First-principles data

compound & symmetry & case & method & remark & result \\
\hline
Si2CSn & Pmm2 & at 4.5 GPa & SCAN & doubtful: the average over energy may be far from the value at the Fermi level itself, and can even change the other way & density of electronic states g(E) within roughly 0.2 eV on either side of the Fermi level 0.383 states/eV per atom \\
LiTiSe$_{2}$ & P$\bar{3}$m1 & at 4 GPa & SCAN+rVV10 & - & density of electronic states g(E) within roughly 0.2 eV on either side of the Fermi level 0.559 states/eV per atom; ⟨v$_{F}$⟩ 3.511 10⁵ m/s \\
ordered Ta$_{3}$Te$_{1.5}$S$_{0.5}$ & Amm2 & at 2 GPa & r²SCAN+D3(BJ) & doubtful & density of electronic states g(E) within roughly 0.2 eV on either side of the Fermi level 0.596 states/eV per atom \\
LaNiO$_{3}$ & P4/mbm & - & HSE06 & - & density of electronic states g(E) within roughly 0.2 eV on either side of the Fermi level 0.093 states/eV per atom; spin polarisation in the vicinity of the Fermi level 100 %; maximum atom-resolved spin moment 1.202 Bohr magnetons \\
PdAu4Ag3 & I4/mmm & +2.4% biaxial strain in the (001) plane & HSE06 & - & density of electronic states g(E) within roughly 0.2 eV on either side of the Fermi level 0.260 states/eV per atom; E(ε) − E(0) 4.412 meV atom⁻¹; average in-plane stress (tensile positive) 1.067 GPa \\
PbCuPt2O6 & Cmmm & - & WC & - & density of electronic states g(E) within roughly 0.2 eV on either side of the Fermi level 0.632 states/eV per atom; maximum atom-resolved spin moment 0.000 Bohr magnetons \\
Ag$_{3}$Ge & P6$_{3}$/mmc & - & LDA & - & density of electronic states g(E) within roughly 0.2 eV on either side of the Fermi level 0.289 states/eV per atom \\
Cu$_{2}$MnGaSe$_{4}$ & I$\bar{4}$2m & - & v2-sregTM & - & density of electronic states g(E) within roughly 0.2 eV on either side of the Fermi level 0.334 states/eV per atom; spin polarisation in the vicinity of the Fermi level 97.51 %; maximum atom-resolved spin moment 3.963 Bohr magnetons \\
Au$_{3}$AgSn$_{3}$ & Cm & -1% biaxial strain in the (100) plane & TM & - & density of electronic states g(E) within roughly 0.2 eV on either side of the Fermi level 0.354 states/eV per atom; average in-plane stress (tensile positive) -1.055 GPa \\
Zn$_{2}$ScPd$_{3}$ & P4/mmm & - & PBEsol & - & density of electronic states g(E) within roughly 0.2 eV on either side of the Fermi level 0.314 states/eV per atom \\
HfCr$_{4}$Al$_{3}$ & P4/mmm & - & AM05 & - & density of electronic states g(E) within roughly 0.2 eV on either side of the Fermi level 0.651 states/eV per atom; spin polarisation in the vicinity of the Fermi level -24.24 %; maximum atom-resolved spin moment 2.566 Bohr magnetons \\
Zr$_{2}$V$_{2}$Ge$_{3}$ & C2/m & - & LDA & - & density of electronic states g(E) within roughly 0.2 eV on either side of the Fermi level 0.546 states/eV per atom \\
Ga$_{2}$Te$_{3}$ & Fmm2 & - & TASK & - & density of electronic states g(E) within roughly 0.2 eV on either side of the Fermi level 0.375 states/eV per atom \\
B$_{2}$Al$_{3}$N$_{3}$P$_{2}$ & R3m & - & MS0 & - & density of electronic states g(E) within roughly 0.2 eV on either side of the Fermi level 0.088 states/eV per atom \\
CuInSe$_{2}$ & R$\bar{3}$m & +3% biaxial strain in the (0001) plane & r²SCAN & - & density of electronic states g(E) within roughly 0.2 eV on either side of the Fermi level 0.452 states/eV per atom; ⟨v$_{F}$⟩ 4.087 10⁵ m/s; E(ε) − E(0) 14.32 meV atom⁻¹; average in-plane stress (tensile positive) 3.656 GPa \\
Pt$_{3}$Co$_{5}$Pd$_{2}$ & P3m1 & - & mTASK & - & density of electronic states g(E) within roughly 0.2 eV on either side of the Fermi level 0.713 states/eV per atom; spin polarisation in the vicinity of the Fermi level -60.74 %; maximum atom-resolved spin moment 2.317 Bohr magnetons \\